Compound	Case	Method	Remark	Activation barrier from the adsorbed reactant [eV]
CH3CH(CH3)NCHCHNC(CH3)CH3* → CH3C(CH3)NCHCH* + CH3CH(CH3)N* on Al-terminated Ni2Al3(10-11)	-	r2SCAN+rVV10//rev-vdW-DF2	the same calculation in rev-vdW-DF2 missed its lab check	1.23
migration of the cyclo[C(CH2)CHCHCHCH] ligand from Ir(cyclo[C(CH2)CHCHCHCH])(cod)* onto the Ir(100) surface, leaving Ir(cod)*	cod: 1,5-cyclooctadiene	RPBE//rev-vdW-DF2	an adsorbate's ring lies on the surface, and has nearly left its metal	0.15
step Mo(CO)* → Mo* + CO* on the mixed Mo–N-terminated β-Mo2N(001) face	-	rev-vdW-DF2	this method missed its lab check; an earlier saddle may be higher	0.26
reaction SiHC(CH3)(NCH3)2* → Me-amd* + SiH* on Ni(111)	Me-amd: N,N'-dimethylacetamidinate	RPBE//rev-vdW-DF2	-	0.02